First-principles data

Task: estimate the DFT-r2SCAN result for orthorhombic Zr₂IrPt [Pmc2₁].
Answer: K_0 178 GPa

Q: What does r2SCAN+rVV10 give for monoclinic Na₃Pu₂Cl₈ [C2/m]?
A: The valence band effective density of states N_v at 300 K is 5.3e+20 per cm³ and the ΔE to next VB (same spin) is 0.31 eV.